Formula & Symmetry & System & Theory & Remark & Result \\
\hline
Ia-3 In2O3 containing 1.9×10²¹ Ta atoms/cm³ in place of 6.25% of the In atoms & - & neutral impurity under periodic boundary conditions, site surrounded by 6 O, site-symmetry group 2, cell held at the undoped r2SCAN lattice, without spin-orbit coupling & HSE06 on r²SCAN geometries & not checked against measurements; another form is close in energy, and other methods may prefer it & mean energy of the lowest Ta d level in the conduction band (above the valence band edge) 5.34 eV; bottom of the lowest Ta d level in the conduction band (above the valence band edge) 5.33 eV; top of the lowest Ta d level in the conduction band (above the valence band edge) 5.36 eV; filling of the lowest Ta d level in the conduction band 0.0 %; share on Ta of the lowest Ta d level in the conduction band 51 % \\
hydroxylated m-ZrO2(-111), bridging OH coverage 4.5 nm⁻² & - & reaction OH* + AcOH → OAc* + H2O (AcOH = acetic acid), 1.33 nm² supercell, gas pressure 10 Pa & transition-state theory on HSE06-D3(BJ)//r²SCAN+rVV10 & r2SCAN+rVV10 missed its lab check on sticking probabilities; an upper limit; includes a rearrangement of the surface; no saddle was found; the product isn't quite the equation's & log10 of the net rate per site in s⁻¹, ignoring competing reactions (150 °C) 4.5; log10 of the net rate per site in s⁻¹, ignoring competing reactions (250 °C) 4.5; log10 of the net rate per site in s⁻¹, ignoring competing reactions (350 °C) 4.4; log10 of the net rate per site in s⁻¹, ignoring competing reactions (450 °C) 4.4 \\
the gas-phase ion-pair formation e⁻ + MoCl4 → MoCl3⁺ + Cl⁻ + e⁻ & - & - & PBE0-D3(BJ)//ωB97X-D3(BJ) & not checked against measurements & thermochemical threshold energy at 0 K 8.88 eV \\
amorphous HfAl2O5 network & - & reaction Hf-O + H2O → Hf-OH + H-O of one molecule with one Hf-O bond, site: one bond selected for low TS energy, length: 2.07 Å, attacked Hf neighbours: 7 O, leaving O neighbours: 2 Al + 1 Hf, angles to the bond at O: 103°, 104° & rev-vdW-DF2 on r²SCAN+rVV10 geometries & barely checked against measurements; a learned potential made the glass; other bonds change too; probably about 0.2 eV too low, to judge by coupled cluster on molecules; the search is unsure in glasses with a metal; the attacked bond doesn't fully break; includes a lasting rearrangement of the glass & transition-state energy (relative to the free gas and the empty glass) 0.42 eV \\
wet-etch step in which HF in water breaks the Si-Ge bond of the SiGe cluster model Si(GeH3)2F-GeH3 & - & 3 added explicit waters, c(etchant) = 1 mol/L, along the associative path & B3LYP-D4/C-PCM & this method missed its lab check; ωB97M-V's barriers for Ge and SiGe are far above those from measured etch rates & Gibbs energy rise at 25 °C (between the two points that set ωB97M-V's barrier) 101.5 kJ/mol \\
tetragonal (P42/nmc) Hf0.5Zr0.5O2 with Lu on 3.12% of the cation sites and Ta on 3.12% of the cation sites & - & stress-free, one quasi-random Hf15Zr15LuTaO64 cell & r²SCAN+rVV10 & - & mean Born effective charge of Lu 3.94 e; mean Born effective charge of Hf 5.33 e; mean Born effective charge of Zr 5.41 e; mean Born effective charge of Ta 6.15 e; mean Born effective charge of O -2.67 e \\
free pair of neutral oxygen and magnesium atoms & - & state: lowest found, energy reference: free atoms & scalar-relativistic LDA & not checked against measurements & interaction energy (0.7 Å apart) 85.83 eV; interaction energy (0.8 Å apart) 55.18 eV; interaction energy (0.9 Å apart) 36.47 eV; interaction energy (1 Å apart) 22.72 eV; interaction energy (1.1 Å apart) 12.54 eV; interaction energy (1.2 Å apart) 5.623 eV \\
theta-tantalum nitride & P-6m2, no. 187 & zirconium dopant on a tantalum site & DFT (PBEsol) & a doubtful electronic state; not checked against measurements & change in formation energy at a hydrostatic volume change of -1.5% 94 meV; change in formation energy at a hydrostatic volume change of +1.5% -95 meV; change in formation energy at -2% biaxial strain in the (001) plane 222 meV; change in formation energy at +2% biaxial strain in the (001) plane -230 meV; change in formation energy at -1% strain under uniaxial stress along [100] 42 meV; change in formation energy at +1% strain under uniaxial stress along [100] -38 meV \\